Interstitial Pt in zinc-blende InP (F-43m) was studied in r2SCAN+rVV10, where its distance from the Pt atom to its nearest neighbour, P (charge +2) equals 2.30 Å, its distance from the Pt atom to its nearest neighbour, P (charge +1) equals 2.38 Å and its distance from the Pt atom to its nearest neighbour, P (charge 0) equals 2.44 Å.